AuNi2 (space group I4/mmm), spins ferromagnetic | LAK | magnetization M: 0.5 μB per atom
MnCo6Pt (space group P4/mmm) | PBEsol | magnetization M: 1.2 μB per atom
LiAsCr4O8 (space group I-4m2) | PBEsol | magnetization M: 0.0 μB per atom
NbTi3O8 (space group C2/m), +1.2% uniaxial strain along [100] | revPBE (remark: doubtful: the run may have ended in a false, metastable or unconverged electronic or spin state) | magnetization M: 0.0 μB per atom